First-principles data

[PBE] AlGa7N8 in #8: hole mass (harmonic mean over directions) = 0.436 m_e
[LDA] PtCoSi4 in #166 (remark: doubtful: it includes the strain energy of another functional's geometry): energy of formation = -0.55 eV per atom
[SCAN] Co4Rh in #166: net moment = 1.61 μB per atom
[HSE06] CuLaS2 in #14, uniaxially strained by +2% along [010]: calculated band gap = 2.12 eV
[LDA] AlGaScN3 in #44: energy of formation = -1.40 eV per atom
[AM05] Ga2TeS in #123, at p = 1 GPa: volume = 20.9 Å³ per atom
[r2SCAN] AlAs in F-43m, on the lattice of AlP: calculated smallest direct gap = 3.609 eV [measured: unstrained AlAs (F-43m): smallest direct gap = 2.9 eV (300 K)]
[LDA] Zr3Ti2O10 in C2/m (remark: doubtful: it includes the strain energy of another functional's geometry): energy of formation = -3.67 eV per atom